Simulation summary

With rev-vdW-DF2, we obtain for an adlayer of Me-amd on Al-terminated NiAl(100) (1.0 nm² cell, Me-amd: N,N'-dimethylacetamidinate) a work function (4.0 per nm²) of 1.75 eV and a mean Bader charge per adsorbate (4.0 per nm²) of -1.04 e.
Calculations on the etch step (*NH)SiF3 + HCl(g) → *NH2 + SiClF3(g) (HCl breaking the last Si-N back bond) on α-cristobalite SiO2(101) with 4.9 single silanols per nm² (1.63 nm² cell) with rev-vdW-DF2//r²SCAN+rVV10 (remark: not checked against measurements; the reference surface relaxed to a lower form) yield an adsorption energy before reaction (negative if bound) of -0.39 eV, a reaction energy (from the separated reactants to the separated products) of -0.05 eV, a reaction energy (from the separated reactants to the adsorbed products, before desorption) of -0.30 eV and a desorption energy of the gaseous product of 0.25 eV.
Calculations on the substitutional-interstitial Ru-O pair (Ru on the Mo site) in Mo [No. 229] (108-site supercell, 1.96 Å apart, sharing no host neighbours, O beside 4 Mo) with r2SCAN yield a shortest O-Mo distance of 1.97 Å.
Calculations on [Rh(C₃H₄N₂)(H₂O)₅]³⁺(aq) (octahedral, singlet, ligand bound by 1 ring N, protonated at ring N; ligand, in any protonation state: imidazole) with ωB97M-V/SMD//B3LYP-D4 with 12 explicit outer waters yield a total intrinsic atomic orbital charge on the outer waters of 0.85 e.
Calculations on Cl on Se's site in rock-salt PbSe [Fm-3m] (with the pure elements as reservoirs) with HSE06 (remark: not checked against measurements) yield a formation energy with Fermi level in mid gap of -0.72 eV, a most stable charge with Fermi level in mid gap of 1 e and a formation energy with Fermi level at valence band top (charge +1) of -1.08 eV.
With RPBE//r²SCAN+rVV10, we obtain for the reaction Hf* + 4 F* + CH3CN(g) → Hf vacancy + HfF4(CH3CN)(g) at a top Hf atom (originally bonded to 6 F; already out on the surface, 6.3 Å from its lattice site) on fluorinated m-HfO₂(1̄11), F areal density 18.3 × 10¹⁴ cm⁻² (in a rebuilt form of the surface, 1.31 nm² cell) (remark: not checked against measurements; the surface has many rebuilt forms, and lower ones may exist; the surface is metastable, as it has a lower form) an overall reaction energy per atom removed of 0.41 eV.
With r²SCAN+rVV10, we obtain for one monolayer of SnGeSe₂ in the SnS structure type, oriented with Ge,Se above and Sn,Se below (uniform polarization reversal at fixed lattice, s is the path length over all atoms) (remark: not checked against measurements) an energy relative to the start at s = 1.5 Å of 191.3 meV per 4-atom cell, an energy relative to the start at s = 1.68 Å of 58.2 meV per 4-atom cell and an energy relative to the start at s = 1.87 Å of 0.0 meV per 4-atom cell.
With r2SCAN, we obtain for orthorhombic Pmc2₁ MgZnO₂ with Mo at 1.3×10²¹ cm⁻³ on 6.25% of Mg sites (ordered alloy, periodic array of neutral dopants, at the undoped r2SCAN lattice, site symmetry 1, no spin-orbit coupling) (remark: not checked against measurements; another form is close in energy, and other methods may prefer it) a calculated mean energy of the majority-spin Mo d level in the gap (above the valence band edge) of 1.80 eV, a calculated bottom of the majority-spin Mo d level in the gap (above the valence band edge) of 1.71 eV, a calculated top of the majority-spin Mo d level in the gap (above the valence band edge) of 1.91 eV, a filling of the majority-spin Mo d level in the gap of 100 % and a share on Mo of the majority-spin Mo d level in the gap of 76 %.
With HSE06, we obtain for an As dangling bond (backed by one Al, one Ga and one In) near the interface of Al2O3 on As-terminated In0.5Ga0.5As(001) (1.1 Å into the In0.5Ga0.5As from interface 1, the upper As-terminated (001) face of In0.5Ga0.5As against Al2O3, total charge 0, reaction: among the atoms of As-H + HF, a step that breaks As-H, Al-O and F-H and forms As-As, O-Al, O-Al, Al-O, Al-O and H-H) (remark: one path at one site in one model; a more direct path may be much lower; an end point may not be fully relaxed; may include a change elsewhere in the stack; not checked against measurements) an energy of the transition state relative to the neutral passivated site alone and HF in the gas of 0.55 eV.
Calculations on Mg_Ga-Be_Ga in GaN (net spin 1 μB at charge +1 and 0 μB at charge 0) with HISS + one-dimensional multiphonon theory with HSE06 coupling (remark: one charge is never the lowest (negative U); the spin is unsure; such values missed their lab check badly, and real capture can be far faster) yield a direct multiphonon capture cross-section at 300 K (hole capture at charge 0) of 1.6e-15 cm².
With r²SCAN-D4/SMD//B3LYP-D4, we obtain for rupture of the silicon–oxygen bond of the low-k organosilicate model compound Si(CH₃)(OH)₂-OSi(OH)₃ by the H₂F₃⁻ anion in an aqueous medium (3 further explicit waters, etchant at 1 mol/L, associative path) (remark: this method missed its lab check; the change with temperature is unreliable) a log10 of the Eyring rate per bond in s⁻¹ (80 °C, 1 mol/L of etchant) of 3.6.
With r²SCAN+rVV10, we obtain for a single Os adatom on W(100) (remark: this method missed its lab check on barriers; the slab's magnetism may be an artefact) a hopping diffusion barrier in the easiest direction of 1.904 eV, a hopping diffusion barrier in the second easiest direction of 2.052 eV and a barrier for exchange with a surface atom of 1.813 eV.
With harmonic transition-state theory on optB88-vdW//rev-vdW-DF2, we obtain for Al(CH₃)₃(ads) → Al(CH₃)₂(ads) + CH₃(ads) on RuAl(100) (Al termination, F precoverage 13.0 nm⁻²) (1.07 nm² cell) (remark: the same calculation in rev-vdW-DF2 missed its lab check on clean surfaces' barriers; the surface itself rearranges; the layer rearranges into a higher form than its reference, and a lower one may exist; an earlier saddle may be higher) a log10 of the forward rate constant in s⁻¹ (200 °C) of 10.0, a log10 of the forward rate constant in s⁻¹ (300 °C) of 10.4, a log10 of the forward rate constant in s⁻¹ (400 °C) of 10.6 and a log10 of the backward rate constant in s⁻¹ (300 °C, per site at unit coverages) of 3.4.
With RPBE, we obtain for Au [No. 225] (in shear on (111) along [1-10], other stresses relaxed) (remark: so low a stress is rough, and there may be a later peak) a true shear stress (at 1.4% shear strain) of 0.16 GPa, a true shear stress (at 3.5% shear strain) of 0.38 GPa, a true shear stress (at 5.2% shear strain) of 0.51 GPa, a true shear stress (at 6.1% shear strain) of 0.55 GPa, a true shear stress (at 7% shear strain) of 0.58 GPa and a true shear stress (at 8.8% shear strain) of 0.60 GPa.
Calculations on the metal atom (of those within 4 Å) whose 1s level changes most at interstitial H (charge +1) in gallium zinc oxide (amorphous, 1 Ga per 2 Zn) with r²SCAN ΔSCF (remark: not checked against measurements; a learned potential made the glass; without the cell's charged background, about 0.2 eV higher per unit of positive charge; some sites include a lasting rearrangement of the glass) yield a core-level Zn 2p binding-energy shift (relative to its element's mean in the defect-free film, mean over 17 sites where that is Zn) of 0.26 eV, a core-level Zn 2p binding-energy shift (relative to its element's mean in the defect-free film, lowest of 17 sites where that is Zn) of -0.37 eV and a core-level Zn 2p binding-energy shift (relative to its element's mean in the defect-free film, highest of 17 sites where that is Zn) of 1.06 eV.
With LAK with a full core hole on r²SCAN geometries, we obtain for an O atom (neighbours Zn at 1.92 Å (which has 4 O), In at 2.08 Å (5 O), In at 2.10 Å (6 O), Zn at 2.41 Å (5 O)) in indium zinc oxide (amorphous, 1 In per 1 Zn) (defect-free, quenched sample 6, rearranged to a lower form, 1 eV broadening, energy scale calibrated to ZnO's measured peak) (remark: such values missed their lab check; a learned potential made the glass) an onset of the O K-edge absorption (where the cross-section reaches 0.25 Mb) of 531.50 eV, a centroid of the O K-edge absorption (over 528 to 548 eV) of 538.44 eV, a peak energy of the O K-edge absorption (1st of 3 peaks) of 534.5 eV, a peak energy of the O K-edge absorption (2nd of 3 peaks) of 540.7 eV and a peak energy of the O K-edge absorption (3rd of 3 peaks) of 546.6 eV.